We ran r²SCAN+rVV10 on a surface Cl atom (bonded to Ge, and to Al of the adsorbate; 0.1 Å above the adsorbate-free surface's top heavy atom) beside reacted AlMe3 (split into C2H6AlCl (with Cl from the slab, on Cl) and CH3 (on Si)) on chlorine-passivated Si₀.₅Ge₀.₅(100)-2×1 surface (one Cl on each dimer atom) (coverage 0.82 per nm²) (remark: one random arrangement of the alloy; other products may be lower) and found that its r(Cl-Ge) is 2.27 Å and its Cl(surface)-Al(adsorbate) bond distance is 2.41 Å.